| crystal | system | theory | remark | isotropic ¹⁷⁷Hf hyperfine coupling a [MHz] | axial ¹⁷⁷Hf hyperfine coupling b (A∥ = a + 2b) [MHz] |
|---|---|---|---|---|---|
| monoclinic hafnium(IV) oxide | C substitutional on O (C(O)), charge +3, spin 1/2, on the O site with 3 Hf at a mean 2.08 Å, about C1 symmetry, nucleus: Hf with 7 O at 2.07 to 2.20 Å, 2.91 Å from the atom with the most spin | r2SCAN on HSE06 geometries | the isotropic part lacks core polarization | 14.9 | 1.66 |